compound	space group	method	remark	highest optical phonon frequency at Γ [1/cm]
C1 N1 V1 Zr1	R3m	PET-OMAD-S (machine-learned potential)	without LO-TO splitting	637
Ba1 Mn1 O6 Os1	P312	SevenNet-0 (machine-learned potential)	without LO-TO splitting	621